## 2H-SiC, initialized in the wurtzite phase
DFT-PBE results
energy per atom referenced to the P63mc structure: 3.54 meV atom⁻¹